First-principles data

Q: What does r2SCAN-D4//ωB97X-D3(BJ) give for the gas-phase dissociative electron attachment e⁻ + RhCp(SMe2) → RhCp⁻ + Me2S (remark: not checked against measurements; a ground state's spin is unsure)?
A: The thermodynamic threshold energy at 0 K is 0.77 eV.

Task: estimate the CCSD(T)//ωB97X-D3(BJ) result for the gas-phase electron-impact dissociative ionization e + TaCl2(NH2) → TaCl2⁺ + NH2 + 2e (remark: not checked against measurements; a ground state's spin is unsure).
Answer: thermodynamic threshold energy at 0 K 12.21 eV

Q: What does r2SCAN-D4//ωB97X-D3(BJ) give for the gas-phase dissociative ionization e⁻ + RhCp(SMe2) → RhCp + Me2S⁺ + 2 e⁻ (remark: not checked against measurements; a ground state's spin is unsure)?
A: The thermodynamic threshold energy at 0 K is 9.94 eV.

Task: estimate the r2SCAN-D4//ωB97X-D3(BJ) result for the dissociation of an isolated WClBr molecule into WBr and Cl⁻ upon capture of a free electron (remark: not checked against measurements; a ground state's spin is unsure).
Answer: thermodynamic threshold energy at 0 K 0.98 eV

Task: estimate the ωB97M-V//ωB97X-D3(BJ) result for the gas-phase dissociative electron attachment e⁻ + SnMe3(OAc) → SnMe2(OAc)⁻ (rearranged) + CH3 (remark: not checked against measurements).
Answer: thermodynamic threshold energy at 0 K 0.79 eV

Task: estimate the r2SCAN-D4//ωB97X-D3(BJ) result for the gas-phase dissociative ionization e⁻ + GaMe(NHMe) → GaMe + NHMe⁺ (rearranged) + 2 e⁻ (remark: not checked against measurements).
Answer: thermodynamic threshold energy at 0 K 8.04 eV

Q: What does PBE0-D3(BJ)//ωB97X-D3(BJ) give for the reaction SiHFCl2(g) + e⁻ → SiFCl2⁺(g) + H(g) + 2e⁻ (remark: not checked against measurements)?
A: The thermodynamic threshold energy at 0 K is 12.05 eV.

Q: What does ωB97M-V//ωB97X-D3(BJ) give for the O2⁺ + CF3 + 2e⁻ fragmentation channel of gas-phase CF3OO under electron impact (parent molecule: trifluoromethylperoxyl radical) (remark: not checked against measurements)?
A: The thermodynamic threshold energy at 0 K is 13.96 eV.

Q: What does B2GP-PLYP-D3(BJ)//ωB97X-D3(BJ) give for the gas-phase dissociative electron attachment e⁻ + Si(iBu)F3 → SiF3 + iBu⁻ (remark: not checked against measurements)?
A: The thermodynamic threshold energy at 0 K is 4.16 eV.

Task: estimate the ωB97M-V//ωB97X-D3(BJ) result for the gas-phase ion-pair formation e⁻ + NsBu2 → CH3CH2CH(CH3)NC(CH3)CH2CH3⁺ + H⁻ + e⁻ (parent molecule: di-sec-butylaminyl radical) (remark: not checked against measurements).
Answer: thermodynamic threshold energy at 0 K 8.43 eV

Task: estimate the PBE0-D3(BJ)//ωB97X-D3(BJ) result for the gas-phase dissociative electron attachment e⁻ + SnCl2(NMe3) → SnCl2⁻ + NMe3 (remark: not checked against measurements).
Answer: thermodynamic threshold energy at 0 K -0.47 eV

Task: estimate the CCSD(T)//ωB97X-D3(BJ) result for dissociative ionization of gaseous Rh(OAc) by electron impact yielding Rh⁺ + OAc + 2 e⁻ (remark: not checked against measurements; an atom's spin-orbit lowering may be too small).
Answer: thermodynamic threshold energy at 0 K 11.10 eV

Task: estimate the r2SCAN-D4//ωB97X-D3(BJ) result for the gas-phase ion-pair formation e⁻ + GeMe3(CH2Ph) → GeMe3⁺ + CH2Ph⁻ + e⁻ (remark: not checked against measurements).
Answer: thermodynamic threshold energy at 0 K 8.25 eV

Q: What does PBE0-D3(BJ)//ωB97X-D3(BJ) give for the gas-phase dissociative ionization e⁻ + WOCl4(PMe3) → WOCl4⁺ + PMe3 + 2 e⁻ (remark: not checked against measurements)?
A: The thermodynamic threshold energy at 0 K is 11.39 eV.

Task: estimate the r2SCAN-D4//ωB97X-D3(BJ) result for the gas-phase dissociative ionization e⁻ + WCp2H → WCp2⁺ + H + 2 e⁻ (remark: not checked against measurements).
Answer: thermodynamic threshold energy at 0 K 8.84 eV

Task: estimate the CCSD(T)//ωB97X-D3(BJ) result for the dissociation of an isolated GaH(NH2)2 molecule into Ga(NH2)2 and H⁻ upon capture of a free electron (remark: not checked against measurements).
Answer: thermodynamic threshold energy at 0 K 2.87 eV